Computed values

| Crystal | Case | Functional | Remark | Magnitude of the electrostatic potential step across a lone α-In2Se3 layer on this lattice [V] |
|---|---|---|---|---|
| bilayer of α-In2Se3 (fourfold side down) sliding from AbBcA BcCaB to AbBcA CaAbC stacking | bottom-up stacking notation, uppercase anions | r2SCAN+rVV10 | not checked against measurements | 1.364 |